Simulation summary

* germanium (space group Fd-3m) substitutionally doped with gallium to 8.1×10²⁰ atoms/cm³ (1.85 atomic percent), periodic arrangement of neutral dopant atoms, undoped bulk r2SCAN cell dimensions, without spin-orbit coupling, E$_{CBM}$ evaluated at L: r2SCAN meta-GGA (remark: the same calculation in HSE06 missed its lab check; the band edge that is followed isn't the host's outermost in this method) calculated doping-induced band gap change between the host-like band edges -0.038 eV
* bare Ge(100) slab with p(2×2) dimer buckling, surface Ge atom (bonded to 3 Ge, and to Si of the adsorbate; 0.5 Å below the adsorbate-free surface's top heavy atom) beside reacted SiCl4 (split into Cl3Si (on Ge) and Cl (on Ge)), 0.78 nm⁻² coverage: PBEsol ΔSCF on r²SCAN+rVV10 geometries (remark: its lab check passed, but had no case like this; a 3p hole stands in for the 3d one; other products may be lower) binding energy E$_{b}$ of the germanium 3d5/2 level with respect to the vacuum level of the surface without adsorbates (calibrated to one measured line) 33.93 eV, XPS chemical shift of Ge 3d5/2 from the substrate component 0.10 eV
* gaseous GeH3, name: germyl radical: binary-encounter-Bethe (BEB) theory on Hartree-Fock orbitals with an ωB97M-V threshold (remark: not checked against measurements) peak position of the electron-impact ionization cross section 55 eV
* bare W(110) surface, surface W atom (bonded to 10 W, and to Cl of the adsorbate; level with the adsorbate-free surface's top heavy atom; one of 3 alike) beside adsorbed atomic Cl, 0.88 nm⁻² coverage: r²SCAN ΔSCF on r²SCAN+rVV10 geometries (remark: its lab check passed, but had no case like this) W 4f7/2 core-level binding energy relative to E$_{F}$ (calibrated against one experimental peak) 31.25 eV, XPS chemical shift of W 4f7/2 from the substrate component -0.14 eV, initial-state contribution to the W 4f7/2 core-level shift relative to the substrate peak 0.08 eV, ΔBE_final(W 4f7/2) vs. substrate peak -0.22 eV
* layered hexagonal (held flat) Al$_{0.83}$Sc$_{0.17}$N with O on 12.5% of anion sites and compensating vacancies on 4.17% of cation sites, unstressed, disorder represented by a single Al$_{38}$Sc$_{8}$N$_{42}$O$_{6}$ quasirandom cell: HSE06 on r²SCAN+rVV10 geometries (remark: not checked against measurements) relative energy with respect to the wurtzite phase 125.4 meV per formula unit
* Hf2Ga [I4/mcm], r2SCAN structure: DFT (PBEsol) average Fermi velocity 4.04 ×10⁵ m/s
* Si–Si bond-breaking reaction in H2O solution between the OH⁻ anion and a corner Si(OH)-Si unit of the H-saturated Si10 cage representing a silicon (111) facet, extra explicit H2O: 3, etchant: 1 mol/L, pathway: direct, no adduct: ωB97M-V/C-PCM//B3LYP-D4 (remark: this method missed its lab check) G$_{rel}$ of the reactant complex (RC) at 25 °C, with the infinitely separated reactants set to zero -21.6 kJ/mol, Gibbs free energy of TS1 (Si–O formation, Si–Si cleavage and H transfer) relative to the separated reactants at 25 °C 61.5 kJ/mol, ΔG(INT) relative to isolated reactants (bond cleaved, new group on central atom, T = 25 °C) -9.0 kJ/mol, relative free energy of the second transition structure (H transfer) at 25 °C, with the sum of the isolated reactants set to zero 4.2 kJ/mol, product-complex free energy at 25 °C, referenced to the free reactants -83.5 kJ/mol
* reaction SiOC(CH3)(CHC(CH3)(O))* → acac* + Si* on Si-terminated IrSi(011) (axes b < a < c), acac: acetylacetonate: harmonic transition-state theory on optB88-vdW//rev-vdW-DF2 (remark: the same calculation in rev-vdW-DF2 missed its lab check on barriers) log10 of the forward rate constant in s⁻¹ at 200 °C 4.2, log10 of the forward rate constant in s⁻¹ at 300 °C 6.1, log10 of the forward rate constant in s⁻¹ at 400 °C 7.5, log10 of the backward rate constant in site⁻¹ s⁻¹ at 300 °C and unit coverages 9.8
* Ru deposition on an Ru(0001) substrate by thermal ALD with sequential exposures to RuCl4 and then CH3CH2OH, doses: 10 Pa for 2 s then 100 Pa for 10 s, with 5 s purges: a mean-field microkinetic model on optB88-vdW//rev-vdW-DF2 (worse than guessing on published processes) (remark: this model missed its lab check; no growth of Ru; that may be false, as this functional puts deposition too far uphill) net GPC (Ru, 100 °C) 0.00 atoms/nm², net GPC (Ru, 200 °C) 0.091 atoms/nm²
* CCHCCHC* dissociation into CHCCHC* and C* on Rh(111): optB88-vdW//rev-vdW-DF2 (remark: not checked against measurements) ΔE$_{rxn}$ (species adsorbed separately) 0.00 eV
* β-Si$_{3}$N$_{4}$(0001) with a mixed termination of 6.0 NH$_{2}$ nm⁻² and 6.0 NH nm⁻², etch step (*N)2(*NH)Si(OH) + HF(g) → (*N)2(*NH)SiF + H2O(g) (HF replacing OH), periodic slab with a lateral area of 1.50 nm²: RPBE//r²SCAN+rVV10 (remark: not checked against measurements) E$_{ads}$ = E(surface + reactant) − E(surface) − E(reactant) -0.44 eV, E(separated products) − E(separated reactants) -0.38 eV, final-state energy relative to the separated reactants (products still adsorbed) -0.46 eV, energy required to desorb the volatile reaction product 0.07 eV
* Na adsorbed on free-standing single-layer 2H-MoSe$_{2}$: r²SCAN+rVV10 preferred charge state when the Fermi level lies at the middle of the band gap 1 e
* the reaction CpH* → (Cp)* + H* on Mo(321): harmonic transition-state theory on r²SCAN+rVV10//rev-vdW-DF2 (remark: the same calculation in rev-vdW-DF2 missed its lab check on barriers) log10 of the forward rate constant in s⁻¹ at 200 °C 10.1, log10 of the forward rate constant in s⁻¹ at 300 °C 10.7, log10 of the forward rate constant in s⁻¹ at 400 °C 11.1, log10 of the backward rate constant in site⁻¹ s⁻¹ at 300 °C and unit coverages -0.6, common logarithm of the reaction probability per molecule striking the surface from the gas at 300 °C 0.0
* gas-phase ion-pair formation e⁻ + Si(NMe2)2 → Si(NMe2)⁺ + NMe2⁻ + e⁻: r²SCAN-D4//ωB97X-D3(BJ) (remark: not checked against measurements) reaction threshold energy from thermochemistry at 0 K 9.44 eV
* W at the Ru/TiN coincidence phase boundary, (0001) plane of Ru against the Ti-terminated (111) plane of TiN, areal solute density 1/1.01 nm⁻², commensurate 16:13 surface cells, θ = 13.9°, ε(TiN) = 0.3%, 0.3%: r2SCAN meta-GGA (remark: not checked against measurements; an idealized interface, with no sites tried inside the TiN; the conductor would break within itself first) free-surface segregation energy in ruthenium, solute on the Ru fracture surface, referenced to a bulk substitutional site (negative if bound) -0.43 eV
* a-InGaZnO (In:Ga:Zn = 5:1:6), Zn atom (bonded to 3 O; to 4 O without the defect; 3.22 Å from the defect) at an O vacancy (charge 0; the missing O was bonded to 1 In, 1 Ga and 1 Zn; nearest metals Zn at 1.5 Å, Ga at 1.7 Å, In at 2.7 Å, Zn at 3.2 Å and Zn at 3.4 Å): r2SCAN meta-GGA (remark: such values missed their lab check; a learned potential made the glass; it may ionize in a larger cell) electric quadrupole interaction constant C_Q(⁶⁷Zn) 50.0 MHz, electric field gradient asymmetry parameter 0.56